HISS predicts that the (010) surface of Zr2CoNi [P21/m] (8.0 Å film) has a calculated band gap of 0.00 eV.
DFT (r2SCAN) predicts that WUC$_2$(001) [Pnma] (16.5 Å slab) has a density of states within about 0.2 eV of the Fermi level of 0.914 states/eV per atom.
HSE06+D3 predicts that a sheet of NbSe2Br2 [C2/m] (2 layers) has a mean distance to the nearest neighbour of 2.523 Å, a height between the outermost atoms of 11.17 Å and a mean spacing of the layers of 6.832 Å.
DFT (r2SCAN) gives hexagonal close-packed Ru a density of states within about 0.4 eV of the Fermi level of 0.761 states/eV per atom.
DFT (r2SCAN) predicts that In$_8$N$_3$P$_2$As$_3$ [Pm] has a lattice constant a of 6.914 Å, a lattice constant b of 3.974 Å and a lattice constant c of 13.24 Å.
MACE-MPA-0 (machine-learned potential) gives NpY$_3$H$_8$ [Pm$\bar{3}$m] (remark: not the ground state) a volume of 12.0 Å³/atom.
DFT (r2SCAN) gives a phosphorus substitutional on bismuth (P$_{\mathrm{Bi}}$) (site 2 of 2) in BiPd$_3$ [Pmma] (1 of 8 replaced) a substitution energy of 0.39 eV.
DFT (r2SCAN) gives a film with its surfaces parallel to the (10$\bar{1}$0) planes of ZnHf$_2$C (thickness ≈ 8 Å, indices referred to the ordered cell, Pb substituted for the outermost Zn) a work function of 3.90 eV.
GAM predicts that ZnAuNi$_2$(100) [Pmmn] (10.6 Å slab) (remark: doubtful: it includes the strain energy of another functional's geometry) has a surface energy of 1.22 J/m2.
mBEEF predicts that a zirconium substitutional on calcium (Zr$_{\mathrm{Ca}}$) in YCaS$_2$ [P6$_3$/mmc] (1 of 8 replaced) (remark: doubtful: it includes the strain energy of another functional's geometry) has a substitution energy of 2.06 eV.
r²SCAN+rVV10 predicts that a manganese substitutional on nickel (Mn$_{\mathrm{Ni}}$) in Ni$_3$N [P6$_3$22] (1 of 18 replaced) (remark: doubtful: it includes the strain energy of another functional's geometry) has a substitution energy of -0.68 eV.
DFT (PBEsol) gives an arsenic substitutional on selenium (As$_{\mathrm{Se}}$) (site 2 of 3) in Cs$_2$P$_2$MnSe$_6$ [P2$_1$/c] (As doping level: 8.33%) a net spin moment of the cell of 9 μB and a largest spin moment on one atom of 4.338 μB.
hybrid DFT (HSE06) gives the (010) surface of HfNb11 [Cmmm] (13.9 Å film) (remark: doubtful: it includes the strain energy of another functional's geometry) a surface energy of 2.28 J/m2.
WC predicts that a neutral W-on-Rh antisite (next to 12 Rh) in WRh7 [Fm-3m] (32-atom cell) has a density of states within about 0.4 eV of the Fermi level of 1.028 states/eV per atom.
HSEsol gives GaNi$_2$La(10$\bar{1}$0) [P6$_3$/mmc] (3.6 Å slab) a density of states within about 0.2 eV of the Fermi level of 0.602 states/eV per atom.
r²SCAN+D3(BJ)-ATM predicts that a copper substitutional on cadmium (Cu$_{\mathrm{Cd}}$) in ZnCd$_2$MgO$_4$ [C2/m] (1 of 8 replaced) has a substitution energy of 1.59 eV.
PET-MAD-S 1.6 (machine-learned potential) predicts that Pb$_4$CaBa [Pnma] (remark: doubtful: the cell and its end members may not have kept one structure) has an energy of mixing from BaPb2 and CaPb2 in the Pnma structure of 7.573 meV/atom.
DFT (PBEsol) gives NiPdCo$_2$(11$\bar{2}$0) [P$\bar{6}$m2] (7.7 Å slab) a surface energy of 2.24 J/m2.
HSE12s gives a lead substitutional on molybdenum (Pb$_{\mathrm{Mo}}$) in o-MAX AlMo$_2$TiC$_2$ (1 of 16 replaced) a density of states within about 0.4 eV of the Fermi level of 0.368 states/eV per atom.
DFT (r2SCAN) gives MAX-phase GaV$_2$C(11$\bar{2}$0) (5.8 Å slab) a work function of 3.90 eV.
DFT (r2SCAN) predicts that Zr$_4$Se$_7$S [R3m] has a bulk modulus of 40 GPa.
DFT-LDA predicts that a two-dimensional structure of BiSnSbTe$_4$ has an electron affinity of 4.54 eV.
r²SCAN+D3(BJ)-ATM gives a neutral vacant copper site (Va$_{\mathrm{Cu}}$) (site 1 of 3) in Cu$_5$Ge [C2/m] (periodic cell with 36 atoms) a density of states within about 0.4 eV of the Fermi level of 0.298 states/eV per atom.
DFT (PBEsol) gives ZnMgSr$_4$Sb$_4$ [Cm] a mean electron mass of 0.28 m_e.